{"compound": "RbZnAs", "space_group": "P63/mmc", "method": "optB88-vdW", "remark": "doubtful: the gap is so narrow that the bands may be crossed or inverted", "calculated band gap Eg [eV]": 0.1}
{"compound": "Sr2AlNbO6", "space_group": "Fm-3m", "method": "HSE06 hybrid DFT", "calculated band gap Eg [eV]": 4.6}
{"compound": "AgBa2O6Sb", "space_group": "I4/m", "method": "AM05", "calculated band gap Eg [eV]": 0.9}
{"compound": "alpha-PbO2", "space_group": "Pbcn", "method": "mBJ", "remark": "doubtful: so small a gap may close between the k-points", "calculated band gap Eg [eV]": 0.1, "experiment": "PbO2 (β, P42/mnm): optical gap = 1.7 eV"}
{"compound": "KVCl6", "space_group": "F-43m", "system": "-2% uniaxial strain along [111]", "method": "RS-DDH", "calculated band gap Eg [eV]": 2.7}
{"compound": "UNi5Al2", "space_group": "I4/mmm", "method": "r2SCAN meta-GGA", "calculated band gap Eg [eV]": 0.0}
{"compound": "AgHF2", "space_group": "P63/mmc", "system": "+2.4% biaxial strain in the (0001) plane, other dimensions held", "method": "HISS", "calculated band gap Eg [eV]": 4.8}
{"compound": "Al2C3Ti5 MAX phase", "system": "-2% biaxial strain parallel to (11-20)", "method": "optB88-vdW", "calculated band gap Eg [eV]": 0.0}
{"compound": "vanadium platinum silicide (VPt4Si5)", "space_group": "P3m1", "system": "+0.8% biaxial strain parallel to (0001)", "method": "r2SCAN meta-GGA", "calculated band gap Eg [eV]": 0.0}
{"compound": "GeO4Sc2", "space_group": "Fd-3m", "method": "DD-PBE0", "calculated band gap Eg [eV]": 3.4}
{"compound": "CoPd2", "space_group": "Cmcm", "system": "spins 90° spiral", "method": "HSE06 hybrid DFT", "calculated band gap Eg [eV]": 0.0}
{"compound": "Ca5MgSTe5", "space_group": "Cm", "system": "(100) in-plane biaxial strain of +1.5%, no out-of-plane cell relaxation", "method": "HSE12", "calculated band gap Eg [eV]": 2.7}
{"compound": "titanium niobium chromium nitride (Ti2Nb3CrN6)", "space_group": "P3m1", "method": "HSE06 hybrid DFT", "calculated band gap Eg [eV]": 0.0}
{"compound": "Cd2OSe", "space_group": "I-42d", "system": "8 GPa", "method": "HSE06 hybrid DFT", "calculated band gap Eg [eV]": 1.0}
{"compound": "CsRbNaYCl6", "space_group": "F-43m", "system": "-2.4% biaxial strain in the (001) plane", "method": "r2SCAN meta-GGA", "calculated band gap Eg [eV]": 5.6}
{"compound": "mercury cadmium zinc telluride (HgCd3Zn4Te8)", "space_group": "R3m", "system": "[0001]–[1-100] shear strain: +3.6%", "method": "AK13", "calculated band gap Eg [eV]": 1.4}
{"compound": "Mg5Se5TeZn", "space_group": "P3", "method": "HSE06 hybrid DFT", "calculated band gap Eg [eV]": 3.2}
{"compound": "indium nitride", "system": "[1-100]–[11-20] shear strain: +1.12%", "method": "DFT (PBEsol)", "calculated band gap Eg [eV]": 0.0, "experiment": "unstrained InN (P63mc): band gap = 0.7 eV (approximate)"}
{"compound": "ordered Mg0.5Zn0.5O", "space_group": "Cm", "method": "r2SCAN meta-GGA", "calculated band gap Eg [eV]": 2.4, "experiment": "Mg0.5Zn0.5O (alloy): band gap = 4.5 eV (film)"}
{"compound": "indium monoselenide", "space_group": "C2/m", "system": "-1.5% biaxial strain parallel to (100)", "method": "r2SCANh", "remark": "doubtful: the step to a band edge, which was taken from another method's bands, may not hold here", "calculated band gap Eg [eV]": 2.1, "experiment": "unstrained InSe (hexagonal): band gap = 1.32 eV (30 K)"}
{"compound": "AlHS2", "space_group": "Pmn2_1", "method": "DFT-LDA", "calculated band gap Eg [eV]": 1.6}
{"compound": "Hg2Mg3STe4", "space_group": "R3m", "method": "SOGGA11-X", "calculated band gap Eg [eV]": 2.9}
{"compound": "strontium hafnium zirconium phosphide (Sr2HfZrP4)", "space_group": "P2/m", "system": "ordering with P2/m symmetry, 46% of pairs unlike", "method": "DFT (PBEsol)", "calculated band gap Eg [eV]": 0.0}
{"compound": "CoPd2NiGe8", "space_group": "C2", "method": "r2SCAN meta-GGA", "calculated band gap Eg [eV]": 0.0}